Computed values

t-HfO2 (001) slab in vacuum (P42/nmc, 2 cation layers), Miller indices referred to a 3.6 × 3.6 × 5.2 Å cell, clean surface, symmetry-constrained
functional: HSE06 on r2SCAN+rVV10 geometries
remark: not checked against measurements; keeps its phase only while its symmetry is held
specific surface energy (mean of both faces): 1.22 J m⁻²
excess energy over the monoclinic bulk crystal (space group P21/c): 1121.4 meV per cation
absolute vacuum-level difference between the two surfaces: 0.00 eV

free-standing (101) slab of polar orthorhombic (Pca21) ZrO2 with 6 cation layers, polar axis: c, cell area: 37 Å², adsorbed H2O: 3 per face, H⁺ moved from positive to negative face: 1
functional: r2SCAN+rVV10
remark: not checked against measurements
specific surface energy (mean of both faces, relative to the crystal and free H2O at 0 K): -0.10 J m⁻²
E_form from bulk monoclinic P21/c and free molecular H2O at 0 K: -4.5 meV per cation
relative energy of the parent bulk polymorph, referenced to bulk monoclinic P21/c: 34.8 meV per cation
reaction energy per cell of the bare film taking up H2O (negative when exothermic): -9.978 eV

m-Hf0.5Zr0.5O2 (111) slab in vacuum (P21/c, 5 cation layers), Hf/Zr/Hf/Zr plane sequence, 4 substitutional NH on O sites per side per 49 Å² cell
functional: PBEsol on r2SCAN+rVV10 geometries
remark: not checked against measurements
specific surface energy (mean of both faces, relative to the crystal and free NH3 and H2O at 0 K): 2.65 J m⁻²
formation energy relative to bulk monoclinic P21/c and gas-phase NH3 and H2O at 0 K: 811.0 meV per cation
reaction energy relative to the bare film per O replaced by NH, with NH3 consumed and H2O released (negative if favorable): 1.004 eV